Task: estimate the PET-MAD-S 1.6 (machine-learned potential) result for Y2AgF8 (C2/m) (on the lattice of La2AgF8).
Answer: lowest ω_opt(Γ) (< 0 if imaginary) 59.81 cm⁻¹

Q: What does PET-MAD-S 1.6 (machine-learned potential) give for In4Al2AsP5 (P3m1)?
A: The lowest ω_opt(Γ) (< 0 if imaginary) is 35.41 cm⁻¹.

Q: What does r²SCAN give for ZnCdSSe (Cm) (+1% (001) biaxial strain)?
A: The lowest ω_opt(Γ) (< 0 if imaginary) is 42.51 cm⁻¹, the mean electronic dielectric constant ε∞ is 5.892 and the zero-frequency electronic refractive index (directional average) is 2.427.

Q: What does PBEsol give for Ga2Al3N5 (R3m) (at 2 gigapascals)?
A: The lowest ω_opt(Γ) (< 0 if imaginary) is 93.63 cm⁻¹, the mean κ_lat (T = 300 K) is 128.4 W m-1 K-1, the lattice thermal conductivity κ⊥ (normal to c) at 300 K is 155.3 W m-1 K-1 and the lattice thermal conductivity (κxx + κyy + κzz)/3 at 300 K with one isotope per element is 137.2 W m-1 K-1.

Q: What does r²SCAN give for BaBO3 (P1) (at 3 GPa)?
A: The lowest ω_opt(Γ) (< 0 if imaginary) is 61.79 cm⁻¹, the mean electronic dielectric constant ε∞ is 2.941 and the zero-frequency electronic refractive index (directional average) is 1.715.

Q: What does PBEsol give for Al4LaY (F-43m)?
A: The lowest ω_opt(Γ) (< 0 if imaginary) is 131.8 cm⁻¹.

Task: estimate the PBEsol result for BaIrGa2 (R-3m).
Answer: lowest ω_opt(Γ) (< 0 if imaginary) 62.25 cm⁻¹, basal-plane resistivity due to electron-phonon scattering at 300 K 26.26 μΩ cm, phonon contribution to the c-axis resistivity at 300 K 124.8 μΩ cm, electron-phonon interaction constant lambda 0.801 and electronic mean free path at T = 300 K 3.379 nm

Task: estimate the BEEF-vdW result for IrCu (R-3m).
Answer: lowest ω_opt(Γ) (< 0 if imaginary) 117.0 cm⁻¹

Q: What does r²SCAN give for In2GaP3 (R3)?
A: The lowest ω_opt(Γ) (< 0 if imaginary) is 60.13 cm⁻¹.

Task: estimate the PBEsol result for Ca2IrPt3 (R-3m).
Answer: lowest ω_opt(Γ) (< 0 if imaginary) 76.09 cm⁻¹

Q: What does r²SCAN give for K2MgTe2 (Ibam)?
A: The lowest ω_opt(Γ) (< 0 if imaginary) is 44.88 cm⁻¹, the mean electronic dielectric constant ε∞ is 3.922 and the zero-frequency electronic refractive index (directional average) is 1.980.

Task: estimate the r²SCAN result for K2NiF4-type Ba2RuO4 (I4/mmm).
Answer: lowest ω_opt(Γ) (< 0 if imaginary) 96.94 cm⁻¹

Q: What does PET-OMat-S (machine-learned potential) give for Zr2VIn (P4/mmm)?
A: The lowest ω_opt(Γ) (< 0 if imaginary) is 116.3 cm⁻¹.

Task: estimate the PBEsol result for Y4PAsBi2 (P2/m).
Answer: lowest ω_opt(Γ) (< 0 if imaginary) 65.02 cm⁻¹

Task: estimate the PBEsol result for Mg3HgTe4 (P-43m) ([001] axis strained uniaxially by -1.5%).
Answer: lowest ω_opt(Γ) (< 0 if imaginary) 29.87 cm⁻¹

Q: What does PBEsol give for TiWC2 (R3m)?
A: The lowest ω_opt(Γ) (< 0 if imaginary) is 212.7 cm⁻¹.

Q: What does PBEsol give for Mg2Si (Fm-3m) (+2.4% uniaxial strain along [001], other dimensions held)?
A: The lowest ω_opt(Γ) (< 0 if imaginary) is 239.0 cm⁻¹.

Task: estimate the HSE06 result for ScCoFeGe2 (I-4m2) (-0.75% (001) biaxial strain).
Answer: lowest ω_opt(Γ) (< 0 if imaginary) 136.5 cm⁻¹

Task: estimate the PBEsol result for Sn6O (P-31m).
Answer: lowest ω_opt(Γ) (< 0 if imaginary) -146.1 cm⁻¹

Task: estimate the PBEsol result for Cd3MgS3Se (P3m1).
Answer: lowest ω_opt(Γ) (< 0 if imaginary) 29.71 cm⁻¹ and lattice thermal conductivity κ⊥ (normal to c) at 300 K 7.973 W m-1 K-1

Q: What does r²SCAN give for In6PSb5 (C222) (at 1 gigapascals)?
A: The lowest ω_opt(Γ) (< 0 if imaginary) is 38.71 cm⁻¹.

Q: What does MACE-MPA-0 (machine-learned potential) give for Hg2Cu3 (C2/m)?
A: The lowest ω_opt(Γ) (< 0 if imaginary) is 46.00 cm⁻¹.

Task: estimate the SevenNet-0 (machine-learned potential) result for Be2ZnCdTe4 (Pc).
Answer: lowest ω_opt(Γ) (< 0 if imaginary) 39.28 cm⁻¹

Task: estimate the PBEsol result for tetragonal SrHfO3 (+2% (001) biaxial strain).
Answer: lowest ω_opt(Γ) (< 0 if imaginary) -103.0 cm⁻¹, mean electronic dielectric constant ε∞ 4.469, zero-frequency electronic refractive index (directional average) 2.114 and birefringence Δn (ne − no) 0.034